DFT results

formula  symmetry  case  theory  remark  result
orthorhombic SiS₂  -  magnesium-for-silicon substitution (MgSi), 1 in 12  LDA  doubtful  net spin moment of the cell 0.252 μB; largest spin moment on one atom 0.027 μB
tarbuttite (HZn₂PO₅)  -  antimony-for-zinc substitution (SbZn) (site 2 of 2), 12.5% Sb  PBEsol  -  net spin moment of the cell 1 μB; largest spin moment on one atom 0.338 μB
Cr₅TlSe₈  C2/m, No. 12  neutral antisite selenium on the chromium sublattice (SeCr) (site 1 of 3), 28-atom cell  LDA  -  net spin moment of the cell 28 μB; largest spin moment on one atom 3.380 μB
In3GaAl2N6  R3  neutral In vacancy, 24-atom cell  r2SCAN  -  net spin moment of the cell 3 μB; largest spin moment on one atom 0.610 μB
beta-TiAl₂O₅  -  lithium-for-aluminum substitution (LiAl), 1 in 12  r2SCAN+rVV10  doubtful: the moment doesn't fit the electron count, so bands are partly filled on this k-mesh  net spin moment of the cell 1.897 μB; largest spin moment on one atom 0.611 μB
NaH2I  P21/m  Te substituting for I, 1 in 8  r2SCAN+D3(BJ)  -  net spin moment of the cell 1 μB; largest spin moment on one atom 0.450 μB
Mn₂K₂RbF₇  I4/mmm, No. 139  aluminum-for-manganese substitution (AlMn), 1 in 4  SCAN+rVV10  not the ground state; doubtful: the moment doesn't fit the electron count, so bands are partly filled on this k-mesh  net spin moment of the cell 14.6 μB; largest spin moment on one atom 4.603 μB
WTaSSe₃  P-6m2, No. 187  vanadium-for-tantalum substitution, 1 in 6  HSEsol  -  net spin moment of the cell 4.794 μB; largest spin moment on one atom 1.764 μB
6H hexagonal perovskite Ta₂SrBa₃O₉  -  neutral vacant tantalum site (VTa), 30-atom cell  LDA  doubtful: the cell, or its vacuum, may be too small for this result  net spin moment of the cell 1.001 μB; largest spin moment on one atom 0.369 μB
UCs₂O₂Cl₄  C2/m, No. 12  neutral vacant chlorine site (VCl), 36-atom cell  PBEsol+U  -  net spin moment of the cell 1 μB; largest spin moment on one atom 0.691 μB
stibnite Sb₂S₃  Pnma, No. 62  germanium-for-antimony substitution (GeSb) (3-fold site), 1 in 16  BEEF-vdW  -  net spin moment of the cell 0.999 μB; largest spin moment on one atom 0.220 μB
InSc₂YN₄  Pmmm, No. 47  neutral vacant scandium site (VSc), 32-atom cell  r2SCAN  doubtful: the moment doesn't fit the electron count, so bands are partly filled on this k-mesh  net spin moment of the cell 2.577 μB; largest spin moment on one atom 0.207 μB
Sr5Se4Te  I4/m  Sb substituting for Se, 1 in 16  PBEsol+SOC  doubtful: the moment doesn't fit the electron count, so bands are partly filled on this k-mesh  net spin moment of the cell 0.724 μB; largest spin moment on one atom 0.163 μB; largest orbital moment on one atom, in size 0.073 μB
Pd₁₆Se₇  I-43m, No. 217  manganese-for-palladium substitution (MnPd) (6-fold site), 1 in 32  HSE06  -  net spin moment of the cell 3.727 μB; largest spin moment on one atom 4.514 μB
hexagonal InNi₃  -  silver-for-indium substitution (AgIn), 1 in 6  r2SCAN  doubtful  net spin moment of the cell 6.183 μB
PbCl2-type CaF₂  -  neutral nitrogen interstitial (Nᵢ), 48-atom cell  r2SCAN  -  net spin moment of the cell 1 μB; largest spin moment on one atom 0.516 μB
LaY3O6  R3  Sr substituting for La, 1 in 4  PBEsol  -  net spin moment of the cell 0.986 μB; largest spin moment on one atom 0.069 μB
pyrite-type MgO₂  -  lutetium-for-magnesium substitution (LuMg), 1 in 16  PBEsol  -  net spin moment of the cell 1 μB; largest spin moment on one atom 0.069 μB
chalcopyrite SnCdP₂  I-42d, No. 122  rhenium-for-cadmium substitution (ReCd), 1 in 10  HSE06  doubtful  net spin moment of the cell 0.993 μB
Al₂InP₃  R3, No. 146  neutral vacant phosphorus site (VP) (site 1 of 4), 48-atom cell  r2SCAN+D3(BJ)-ATM  -  net spin moment of the cell 1 μB; largest spin moment on one atom 0.092 μB
Ga₂CuIr₂FeHf₂  P-4m2, No. 115  zirconium-for-hafnium substitution (ZrHf), 25% Zr  PBEsol  doubtful: the cells may differ in a second way, such as a distortion that only some of them made, so their differences needn't come from the stated change  net spin moment of the cell 1 μB; largest spin moment on one atom 0.671 μB
Mg3MoN4  Pmn21  S substituting for N (site 3 of 3), 1 in 16  r2SCAN  -  net spin moment of the cell 0.999 μB; largest spin moment on one atom 0.672 μB
pyrochlore Nb₂Ca₂O₇  -  silicon-for-niobium substitution (SiNb), 1 in 8  PBEsol  -  net spin moment of the cell 1 μB; largest spin moment on one atom 0.216 μB
Hf4SnS7Se3  P3m1  neutral Se vacancy (site 2 of 3), 45-atom cell  r2SCAN  doubtful: the moment doesn't fit the electron count, so bands are partly filled on this k-mesh  net spin moment of the cell 1.695 μB; largest spin moment on one atom 0.253 μB